Relaxed structures from a DFT study of an O vacancy near the interface of amorphous La2O3 on amorphous SiO2

They can include metastable forms and reference structures, such as a clean host or a free molecule. Learned potentials proposed many of the starting structures, and made any amorphous part.

A periodic cell (La36O123Si35, charge +2), relaxed in HSE06:
194
Lattice="11 0 0 0 11 0 0 0 26.0342" pbc="T T T"
Si 1.385 3.895 0.063
O 4.55 5.84 0.078
O 5.633 8.195 0.17
O 0.942 8.271 0.287
La 1.319 0.903 0.495
La 10.381 6.545 0.629
O 7.405 10.902 0.556
La 8.75 2.827 0.66
O 0.066 3.318 0.81
O 9.945 0.37 0.898
O 2.705 3.345 0.9
O 2.97 10.537 1.102
La 2.781 7.089 1.429
O 6.277 3.422 1.488
O 8.736 7.079 2.259
La 7.113 8.997 2.325
O 5.383 10.743 2.345
O 0.825 6.279 2.469
La 6.407 5.596 2.661
O 8.709 2.395 2.859
O 4.059 5.66 2.94
O 1.347 1.007 3.12
La 6.432 1.665 3.285
O 3.034 8.391 3.302
La 10.079 0.186 3.422
La 2.674 3.771 3.452
La 3.235 10.662 3.452
O 6.151 7.665 3.957
O 7.992 10.106 4.061
O 4.29 2.281 4.167
La 10.757 7.246 4.201
O 6.884 4.588 4.5
O 0.008 9.461 4.676
La 9.123 3.661 4.91
La 3.935 7.084 4.93
O 0.89 3.663 5.001
O 10.046 1.492 5.282
O 7.154 2.065 5.442
O 3.501 4.814 5.619
O 9.714 5.822 5.786
O 1.598 7.19 5.807
La 1.216 1.551 5.933
La 7.258 8.537 5.959
O 2.859 10.704 5.971
La 5.401 3.564 6.097
La 1.409 5.113 6.831
La 1.238 9.271 6.802
La 8.529 0.911 6.894
O 5.128 8.088 6.86
O 6.861 10.389 7.098
O 8.832 3.268 7.503
O 10.686 10.906 7.638
O 1.398 2.808 7.836
La 4.652 10.37 7.765
O 8.701 8.106 7.902
La 8.749 5.796 7.968
O 5.046 2.088 8.105
O 6.301 4.997 8.099
O 2.632 9.395 8.62
O 10.91 5.399 8.711
O 2.915 5.404 8.842
La 4.795 6.819 9.067
La 6.967 3.044 9.223
La 3.189 2.959 9.339
La 10.519 3.035 9.32
La 9.613 9.67 9.325
O 8.851 1.315 9.804
O 5.138 9.18 9.803
O 8.597 4.483 10.183
La 1.255 6.111 10.531
O 0.147 8.549 10.636
O 1.215 3.703 10.747
O 2.648 1.177 10.786
La 2.798 9.748 10.866
O 6.198 6.604 11.111
O 3.262 7.255 11.171
O 8.544 9.823 11.422
O 6.545 2.366 11.503
O 4.209 3.778 11.458
La 6.388 8.86 11.686
La 8.575 1.157 12.111
La 8.045 5.363 12.188
Si 5.411 3.136 12.356
O 4.815 10.479 12.437
La 2.063 2.546 12.531
O 10.699 6.258 12.657
La 4.3 6.076 12.833
La 10.279 8.739 12.802
O 0.054 1.48 12.97
O 6.027 4.403 13.14
O 1.567 9.677 13.057
O 8.859 3.346 13.22
O 1.981 5.04 13.197
O 4.622 2.051 13.318
O 8.207 7.6 13.387
Si 4.733 0.451 13.695
Si 0.61 5.612 13.84
O 5.712 7.692 13.876
O 9.486 10.76 13.94
Si 10.61 0.816 14.398
O 3.309 0.236 14.45
Si 2.056 10.193 14.495
O 6.078 0.322 14.614
Si 7.143 7.753 14.618
Si 9.471 3.494 14.703
O 10.766 4.493 14.663
O 0.987 6.831 14.906
O 0.846 0.067 15.169
O 9.982 2.057 15.273
O 3.554 6.353 15.429
O 2.531 8.899 15.36
O 7.362 9.164 15.393
O 8.298 4.118 15.652
O 7.44 6.597 15.714
Si 2.258 7.365 15.754
Si 6.704 10.539 15.9
O 5.68 4.774 16.195
Si 7.278 5.144 16.38
Si 4.266 5.419 16.62
O 7.811 0.438 16.664
O 5.472 10.248 16.904
O 3.152 4.305 16.983
O 2.114 7.332 17.365
O 1.023 2.86 17.752
O 4.508 6.421 17.864
Si 8.308 1.171 18.013
O 7.666 5.171 17.964
O 9.917 1.336 18.104
O 7.61 2.619 18.19
Si 2.417 3.532 18.202
Si 3.356 7.43 18.419
Si 5.202 9.882 18.446
O 3.931 8.912 18.536
O 3.452 2.389 18.667
Si 10.794 2.532 18.758
O 9.825 3.828 18.907
Si 8.209 3.957 18.889
O 6.541 9.159 19.052
O 4.858 0.226 19.276
O 7.867 0.359 19.324
O 1.981 4.534 19.409
Si 3.797 1.305 19.808
O 2.892 6.928 19.856
Si 7.625 9.93 19.98
O 0.381 2.141 20.228
O 9.072 9.24 20.224
O 2.459 0.535 20.288
O 7.722 4.088 20.428
Si 2.522 5.529 20.556
O 4.436 2.154 21.039
Si 1.134 0.999 21.102
O 3.839 4.806 21.136
O 0.306 8.187 21.178
O 0.083 10.79 21.247
Si 10.265 9.409 21.318
O 6.873 10.149 21.387
O 1.513 5.956 21.766
Si 4.44 3.526 21.883
Si 7.503 3.813 21.991
Si 1.331 7.515 22.229
O 2.82 8.192 22.197
O 5.928 3.893 22.345
O 1.69 1.554 22.529
O 8.021 2.341 22.485
O 9.551 9.34 22.766
O 8.22 4.946 22.892
Si 6.349 10.027 22.864
O 4.785 9.693 23.053
O 3.598 3.297 23.258
Si 3.823 8.438 23.409
O 6.483 0.444 23.63
O 0.827 7.841 23.74
O 7.168 8.89 23.673
Si 2.511 2.17 23.781
O 4.742 7.186 23.814
Si 7.568 1.633 23.874
Si 8.747 8.646 23.945
O 9.021 7.075 24.166
Si 8.219 5.655 24.334
O 8.857 0.95 24.642
O 1.421 2.962 24.702
O 3.391 1.296 24.824
O 3.015 8.842 24.771
O 0.888 10.434 24.772
O 6.93 2.667 24.904
O 6.736 5.987 24.886
Si 1.326 8.93 24.905
Si 5.436 6.891 25.266
O 9.136 9.317 25.371
O 8.978 4.897 25.516
La 4.884 3.579 25.75
O 1.412 5.461 25.874
Si 8.843 10.84 25.883
La 4.824 10.543 26.021

A periodic cell (La36O123Si35, charge +1, net moment 1 μB), relaxed in HSE06:
194
Lattice="11 0 0 0 11 0 0 0 26.0342" pbc="T T T"
Si 1.362 3.971 0.049
O 4.587 5.844 0.067
La 4.945 10.529 0.061
O 5.694 8.184 0.258
O 1.085 8.359 0.256
La 1.369 0.954 0.478
O 7.467 10.81 0.597
La 8.812 2.949 0.734
La 10.384 6.82 0.718
O 10.007 0.451 0.839
O 0.129 3.28 0.844
O 2.718 3.443 0.843
O 3.073 10.615 1.097
La 2.82 7.109 1.417
O 6.098 3.373 1.486
O 9.44 8.347 2.416
O 5.441 10.718 2.423
O 0.835 6.416 2.49
La 7.174 9.051 2.554
La 6.24 5.434 2.702
O 8.617 2.235 2.847
O 1.292 0.948 3.004
O 3.977 5.663 2.954
La 6.328 1.733 3.315
O 3.126 8.402 3.299
La 10.091 10.98 3.294
La 2.585 3.778 3.376
La 3.213 10.686 3.471
O 6.297 7.492 4.025
O 4.042 2.227 4.11
La 10.819 7.413 4.23
O 6.774 4.239 4.434
O 7.963 10.104 4.496
La 9.301 3.691 4.689
O 0.24 9.638 4.779
O 0.807 3.651 4.921
La 3.908 7.097 4.972
O 10.064 1.474 5.084
O 6.652 1.734 5.568
O 3.445 4.824 5.59
O 9.732 5.784 5.709
La 1.192 1.479 5.809
O 1.648 7.234 5.911
O 2.908 10.694 6.005
La 5.276 3.491 6.147
La 7.278 8.416 6.137
La 8.442 0.775 6.534
La 1.372 5.082 6.787
O 5.112 8.07 6.904
La 1.255 9.316 6.936
O 8.808 3.102 7.41
O 7.128 10.21 7.587
O 1.426 2.735 7.737
O 10.586 10.916 7.661
La 4.721 10.392 7.805
La 8.726 5.603 7.905
O 8.724 7.888 7.911
O 6.242 4.857 8.063
O 4.97 1.954 8.19
O 10.879 5.245 8.654
O 2.692 9.586 8.665
O 2.867 5.364 8.824
La 4.76 6.749 9.093
La 6.991 2.846 9.152
La 10.518 2.843 9.194
La 9.341 9.697 9.231
La 3.144 2.903 9.338
O 5.096 9.105 9.848
O 8.85 1.285 9.92
O 8.542 4.384 10.117
La 1.166 6.029 10.48
O 0.017 8.521 10.552
O 1.14 3.63 10.709
O 2.618 1.155 10.826
La 2.788 9.741 10.89
O 6.128 6.548 11.106
O 3.182 7.192 11.146
O 8.443 9.806 11.431
O 6.485 2.349 11.467
O 4.134 3.762 11.469
La 6.337 8.819 11.712
La 7.992 5.298 12.099
La 8.522 1.14 12.153
Si 5.359 3.115 12.331
La 1.999 2.53 12.527
O 4.777 10.453 12.459
O 10.67 6.229 12.632
La 10.227 8.716 12.694
La 4.245 6.036 12.809
O 0.004 1.459 12.985
O 1.499 9.676 13.048
O 5.986 4.375 13.116
O 8.803 3.345 13.232
O 1.937 5.003 13.194
O 4.59 2.032 13.314
O 8.169 7.542 13.36
Si 4.685 0.439 13.704
Si 0.57 5.593 13.825
O 5.68 7.638 13.892
O 9.454 10.719 13.949
O 3.25 0.234 14.443
Si 10.564 0.786 14.406
Si 1.999 10.185 14.482
O 6.014 0.306 14.644
Si 7.127 7.716 14.603
Si 9.432 3.485 14.705
O 10.727 4.481 14.662
O 0.959 6.808 14.894
O 0.804 0.053 15.188
O 9.934 2.04 15.269
O 2.506 8.887 15.323
O 7.343 9.149 15.35
O 3.524 6.346 15.41
O 8.276 4.101 15.681
O 7.442 6.598 15.738
Si 2.229 7.358 15.727
Si 6.704 10.519 15.892
O 5.664 4.784 16.192
Si 7.263 5.143 16.391
O 7.821 0.454 16.603
Si 4.255 5.44 16.607
O 3.147 4.33 16.994
O 5.538 10.209 16.964
O 2.098 7.358 17.34
O 1.019 2.895 17.737
O 4.499 6.462 17.833
Si 8.319 1.169 17.962
O 7.63 5.158 17.982
O 9.925 1.357 18.063
O 7.603 2.601 18.204
Si 2.423 3.534 18.201
Si 3.34 7.459 18.393
Si 5.223 9.873 18.502
O 3.456 2.372 18.623
O 3.922 8.935 18.55
Si 10.788 2.551 18.736
O 9.807 3.835 18.901
Si 8.189 3.946 18.903
O 7.899 0.303 19.237
O 6.519 9.132 19.178
O 4.882 0.237 19.302
O 2.01 4.503 19.442
Si 3.821 1.332 19.8
O 2.851 6.941 19.813
Si 7.676 9.928 19.997
O 0.38 2.155 20.199
O 9.121 9.219 20.204
O 2.486 0.575 20.304
O 7.715 4.085 20.447
Si 2.553 5.545 20.546
O 4.466 2.223 20.995
Si 1.143 1.034 21.091
O 3.925 4.885 21.081
O 0.386 8.207 21.168
O 0.116 10.804 21.199
Si 10.321 9.413 21.294
O 7.035 10.283 21.428
O 1.558 5.959 21.77
Si 4.462 3.587 21.853
Si 7.518 3.834 22.023
Si 1.408 7.528 22.222
O 2.923 8.141 22.179
O 5.938 3.91 22.386
O 1.662 1.615 22.515
O 8.037 2.365 22.509
O 9.608 9.373 22.734
O 8.236 4.971 22.911
O 4.862 9.696 22.913
Si 6.408 10.12 22.865
O 3.549 3.389 23.178
Si 3.933 8.456 23.375
O 6.429 0.536 23.652
O 0.919 7.895 23.723
O 7.232 9.021 23.721
Si 2.486 2.262 23.754
O 4.87 7.239 23.844
Si 7.589 1.665 23.91
Si 8.81 8.709 23.932
O 9.056 7.134 24.089
Si 8.31 5.702 24.349
O 8.845 0.895 24.612
O 1.402 3.08 24.658
O 3.127 8.914 24.717
O 0.993 10.499 24.71
O 3.402 1.426 24.793
Si 1.44 9.002 24.863
O 7.016 2.722 24.952
O 6.839 6.027 24.958
Si 5.516 6.906 25.316
O 9.263 9.334 25.354
O 9.139 5.001 25.508
La 4.864 3.565 25.664
O 1.325 5.546 25.929
Si 8.891 10.838 25.896

A periodic cell (La36O123Si35), relaxed in HSE06:
194
Lattice="11 0 0 0 11 0 0 0 26.0342" pbc="T T T"
Si 1.317 3.932 0.049
La 4.916 10.439 0.119
O 5.641 8.142 0.185
O 1.009 8.269 0.272
La 1.348 0.911 0.485
O 7.44 10.787 0.625
La 8.741 2.936 0.742
O 9.986 0.436 0.822
O 0.086 3.245 0.845
O 2.686 3.429 0.837
La 10.302 6.695 0.789
O 3.01 10.5 1.114
La 2.768 7.011 1.384
O 6.097 3.284 1.54
O 0.804 6.253 2.488
La 7.277 8.891 2.482
O 5.387 10.538 2.457
O 9.622 8.532 2.558
O 8.609 2.12 2.84
La 6.318 5.297 2.855
O 4.019 5.693 2.927
O 1.332 0.975 2.969
La 2.695 3.748 3.342
La 10.063 10.993 3.29
La 6.365 1.499 3.394
O 2.745 8.276 3.381
La 3.112 10.574 3.481
O 4.146 2.251 4.076
O 6.305 7.477 4.08
La 0.141 7.559 4.202
La 9.557 3.806 4.406
O 7.941 10.198 4.411
O 7.008 4.128 4.609
O 0.413 9.834 4.846
O 0.96 3.609 4.886
La 3.954 7.106 4.973
O 10.075 1.584 5.078
O 3.548 4.87 5.601
O 6.391 1.458 5.697
O 10.024 5.736 5.677
La 1.203 1.462 5.796
O 2.999 10.719 6.002
O 1.759 7.303 6.059
La 7.296 8.516 6.09
La 5.337 3.452 6.16
La 8.44 0.908 6.516
La 1.401 5.087 6.763
O 5.147 8.152 6.894
La 1.318 9.392 7.025
O 8.717 3.068 7.545
O 1.428 2.734 7.745
O 7.274 10.262 7.666
La 4.796 10.521 7.737
O 10.542 10.935 7.675
La 8.772 5.576 7.774
O 8.728 7.858 7.797
O 6.251 4.92 8.079
O 4.98 2.01 8.263
O 10.891 5.228 8.618
O 2.745 9.894 8.689
O 2.886 5.39 8.841
La 4.81 6.767 9.049
La 6.988 2.931 9.231
La 10.523 2.858 9.222
La 9.261 9.703 9.158
La 3.133 2.937 9.362
O 5.125 9.133 9.835
O 8.865 1.339 10.003
O 8.562 4.474 10.128
La 1.158 6.081 10.442
O 0 8.449 10.493
O 1.14 3.67 10.733
O 2.648 1.218 10.908
La 2.89 9.82 10.895
O 6.128 6.565 11.104
O 3.183 7.252 11.128
O 8.459 9.806 11.413
O 6.505 2.388 11.543
O 4.154 3.796 11.504
La 6.359 8.832 11.692
La 8.014 5.327 12.106
La 8.517 1.137 12.184
Si 5.37 3.16 12.386
O 4.85 10.523 12.445
La 1.994 2.583 12.561
O 10.675 6.242 12.648
La 10.252 8.722 12.634
La 4.245 6.079 12.771
O 0.012 1.464 12.991
O 1.529 9.681 13.038
O 8.824 3.36 13.233
O 5.993 4.428 13.16
O 1.958 5.042 13.21
O 4.599 2.078 13.374
O 8.181 7.569 13.358
Si 4.721 0.476 13.713
Si 0.581 5.607 13.833
O 5.685 7.671 13.882
O 9.489 10.695 13.964
O 3.296 0.209 14.446
Si 10.585 0.779 14.407
Si 2.025 10.185 14.474
Si 7.131 7.729 14.592
O 6.053 0.334 14.652
Si 9.453 3.484 14.703
O 10.758 4.469 14.661
O 0.955 6.809 14.921
O 0.845 0.071 15.184
O 9.938 2.032 15.27
O 2.51 8.884 15.328
O 3.534 6.348 15.416
O 7.342 9.147 15.368
O 8.298 4.107 15.68
O 7.435 6.594 15.717
Si 2.235 7.356 15.735
Si 6.708 10.519 15.899
O 5.671 4.771 16.197
Si 7.27 5.141 16.378
O 7.831 0.42 16.642
Si 4.259 5.427 16.601
O 5.511 10.226 16.944
O 3.148 4.313 16.981
O 2.104 7.348 17.349
O 1.014 2.876 17.739
O 4.501 6.438 17.84
Si 8.317 1.161 17.988
O 7.641 5.162 17.971
O 9.924 1.337 18.092
O 7.608 2.603 18.173
Si 2.417 3.53 18.193
Si 3.347 7.44 18.399
O 3.927 8.919 18.541
Si 5.211 9.876 18.482
O 3.445 2.372 18.634
Si 10.788 2.541 18.748
O 9.809 3.828 18.896
Si 8.19 3.943 18.887
O 6.524 9.149 19.134
O 4.858 0.23 19.291
O 7.876 0.339 19.289
O 1.992 4.517 19.414
Si 3.796 1.317 19.803
O 2.87 6.929 19.825
Si 7.642 9.941 20.01
O 0.378 2.154 20.214
O 9.086 9.236 20.221
O 2.458 0.553 20.29
O 7.703 4.054 20.424
Si 2.531 5.534 20.546
O 4.435 2.191 21.009
Si 1.13 1.018 21.103
O 3.876 4.843 21.1
O 0.337 8.201 21.173
O 0.087 10.801 21.215
Si 10.283 9.413 21.32
O 6.947 10.243 21.424
O 1.514 5.95 21.746
Si 4.439 3.555 21.871
Si 7.505 3.806 22.003
Si 1.357 7.512 22.226
O 2.864 8.14 22.183
O 5.925 3.892 22.353
O 1.667 1.583 22.521
O 8.012 2.334 22.493
O 9.565 9.371 22.754
O 8.236 4.948 22.865
Si 6.343 10.105 22.878
O 4.795 9.688 22.952
O 3.551 3.346 23.208
Si 3.878 8.424 23.387
O 6.377 0.534 23.633
O 0.858 7.845 23.725
O 7.184 9.017 23.723
Si 2.476 2.226 23.779
O 4.836 7.203 23.789
Si 7.556 1.639 23.898
Si 8.758 8.691 23.945
O 8.993 7.115 24.068
Si 8.277 5.666 24.317
O 8.795 0.842 24.594
O 1.372 3.039 24.658
O 3.067 8.823 24.741
O 0.951 10.429 24.733
O 3.368 1.379 24.823
O 6.995 2.708 24.933
O 6.779 5.946 24.876
Si 1.377 8.927 24.893
Si 5.478 6.846 25.265
O 9.129 4.949 25.444
O 9.202 9.3 25.376
La 4.868 3.523 25.729
O 1.271 5.506 25.913
Si 8.856 10.818 25.904
O 4.514 5.795 26.019

A periodic cell (La36O123Si35, charge -1, net moment 1 μB), relaxed in HSE06:
194
Lattice="11 0 0 0 11 0 0 0 26.0342" pbc="T T T"
O 4.55 5.806 0.006
Si 1.332 3.946 0.072
La 4.927 10.483 0.108
O 5.649 8.167 0.184
O 1.052 8.315 0.274
La 1.341 0.927 0.511
O 7.44 10.792 0.592
O 9.984 0.444 0.829
La 8.761 2.977 0.784
O 0.1 3.24 0.847
La 10.323 6.769 0.824
O 2.69 3.409 0.855
O 3.039 10.577 1.112
La 2.802 7.053 1.436
O 6.113 3.274 1.533
O 5.422 10.592 2.423
O 0.812 6.407 2.547
O 9.546 8.513 2.506
La 7.215 8.888 2.464
La 6.286 5.301 2.847
O 8.621 2.131 2.856
O 3.978 5.633 2.939
O 1.295 0.923 2.983
O 3.091 8.356 3.317
La 10.055 10.938 3.302
La 6.394 1.522 3.402
La 2.642 3.704 3.398
La 3.179 10.639 3.497
O 4.119 2.179 4.078
O 6.324 7.431 4.066
La 10.864 7.443 4.303
O 7.893 10.14 4.408
La 9.423 3.693 4.617
O 6.907 4.083 4.568
O 0.293 9.692 4.85
O 0.891 3.535 4.929
La 3.94 7.08 4.982
O 10.015 1.458 5.116
O 3.502 4.79 5.585
O 6.471 1.487 5.693
O 9.972 5.656 5.747
La 1.143 1.372 5.884
O 1.703 7.226 5.948
O 2.91 10.664 6.014
La 7.331 8.498 6.061
La 5.298 3.414 6.167
La 8.438 0.85 6.622
La 1.383 5.035 6.757
O 5.15 8.104 6.881
La 1.208 9.265 7.015
O 8.765 3.127 7.436
O 9.147 8.005 7.452
O 10.62 0.018 7.681
O 7.249 10.162 7.692
O 1.434 2.723 7.758
La 4.747 10.388 7.773
La 8.812 5.7 7.895
O 6.247 4.919 8.079
O 4.967 1.971 8.235
O 10.9 5.236 8.636
O 2.718 9.651 8.641
O 2.873 5.348 8.833
La 4.782 6.729 9.062
La 10.513 2.841 9.195
La 6.991 2.929 9.17
La 9.322 9.646 9.173
La 3.14 2.893 9.357
O 5.096 9.066 9.812
O 8.822 1.328 9.89
O 8.585 4.377 10.107
La 1.167 6.023 10.47
O 0.188 8.697 10.501
O 1.135 3.641 10.729
O 2.604 1.158 10.86
La 2.725 9.711 10.869
O 3.12 7.208 11.149
O 5.991 6.493 11.156
O 8.467 9.9 11.414
O 6.491 2.382 11.482
O 4.128 3.762 11.495
La 6.386 8.797 11.625
La 8.005 5.38 12.018
La 8.525 1.171 12.118
Si 5.367 3.138 12.356
O 4.831 10.453 12.429
La 2.009 2.535 12.537
O 10.718 6.267 12.647
La 10.216 8.737 12.602
La 4.252 6.059 12.789
O 10.995 1.471 12.966
O 1.49 9.658 13.075
O 8.819 3.407 13.204
O 5.982 4.393 13.15
O 1.95 4.99 13.246
O 4.607 2.03 13.325
O 8.18 7.577 13.375
Si 4.709 0.428 13.674
Si 0.586 5.609 13.846
O 5.681 7.681 13.885
O 9.464 10.717 13.955
O 3.277 0.209 14.421
Si 10.561 0.8 14.386
Si 1.999 10.196 14.486
O 6.025 0.307 14.644
Si 7.122 7.737 14.594
Si 9.428 3.513 14.679
O 10.717 4.517 14.687
O 0.972 6.809 14.937
O 0.827 0.11 15.178
O 9.923 2.061 15.243
O 3.542 6.381 15.441
O 2.486 8.917 15.376
O 7.342 9.144 15.396
O 8.268 4.099 15.68
O 7.421 6.603 15.729
Si 2.234 7.378 15.752
Si 6.7 10.523 15.891
O 5.66 4.779 16.213
Si 7.261 5.148 16.376
O 7.817 0.449 16.621
Si 4.258 5.452 16.617
O 3.142 4.343 17.001
O 5.52 10.238 16.963
O 2.105 7.361 17.37
O 1.023 2.889 17.745
O 4.507 6.456 17.862
Si 8.317 1.175 17.966
O 7.638 5.169 17.972
O 9.924 1.357 18.068
O 7.604 2.611 18.188
Si 2.419 3.549 18.206
Si 3.35 7.458 18.413
Si 5.22 9.889 18.498
O 3.455 2.396 18.645
O 3.931 8.936 18.564
Si 10.787 2.553 18.738
O 9.81 3.841 18.89
Si 8.19 3.954 18.89
O 6.525 9.157 19.162
O 4.867 0.247 19.304
O 7.894 0.334 19.261
O 1.987 4.525 19.435
Si 3.81 1.34 19.813
O 2.866 6.944 19.836
Si 7.662 9.952 20.009
O 0.369 2.16 20.206
O 9.107 9.243 20.216
O 2.469 0.583 20.3
O 7.718 4.073 20.432
Si 2.539 5.548 20.556
O 4.456 2.212 21.015
Si 1.134 1.042 21.105
O 3.896 4.863 21.088
O 0.357 8.212 21.176
O 0.107 10.812 21.21
Si 10.302 9.425 21.317
O 6.993 10.284 21.428
O 1.532 5.962 21.765
Si 4.454 3.58 21.874
Si 7.52 3.824 22.014
Si 1.379 7.529 22.235
O 2.885 8.154 22.179
O 5.939 3.919 22.357
O 1.66 1.625 22.52
O 8.018 2.349 22.497
O 9.585 9.389 22.748
O 8.258 4.958 22.876
O 4.828 9.692 22.913
Si 6.371 10.127 22.874
O 3.552 3.381 23.198
Si 3.902 8.447 23.381
O 6.388 0.552 23.636
O 0.886 7.871 23.732
O 7.207 9.034 23.716
Si 2.477 2.263 23.78
O 4.837 7.217 23.802
Si 7.571 1.657 23.909
Si 8.782 8.707 23.941
O 9.021 7.133 24.045
Si 8.305 5.689 24.326
O 8.813 0.849 24.581
O 1.387 3.091 24.657
O 3.093 8.883 24.722
O 0.962 10.463 24.721
O 3.378 1.411 24.806
O 7.012 2.725 24.943
O 6.805 5.988 24.868
Si 1.405 8.968 24.893
Si 5.495 6.864 25.275
O 9.228 9.314 25.369
O 9.153 4.984 25.46
La 4.867 3.523 25.754
Si 8.865 10.831 25.898
O 1.287 5.522 25.981
